Computed values

Crystal & Symmetry & Theory & Remark & Result \\
\hline
orthorhombic MnNiSi & - & DFT (r2SCAN) & metallic, and in good metals electrons carry most of the heat & carrier thermal conductivity LσT at 300 K calculated with PBEsol 27 W/(m·K); bulk/shear modulus ratio 1.76; longitudinal elastic wave velocity (v$_{l}$) 6.47 km/s; transverse acoustic velocity 3.68 km/s; v$_{m}$ 4.09 km/s; Θ$_{D}$ 532 K; minimal lattice thermal conductivity (k$_{min}$) 1.5 W/(m·K) \\
HfTa$_{5}$Mn$_{4}$ & P4/mmm & DFT (r2SCAN) & - & absorptive part of the interband relative permittivity at 3 eV 27; absorptive part of the interband relative permittivity at 5 eV 15 \\
NaMnPdO4 & Imma & r2SCAN+U & - & average volume per atom 11.9 Å3/atom \\
GaPOS3 & P1 & hybrid DFT (HSE06) & - & computed bandgap energy 4.14 eV \\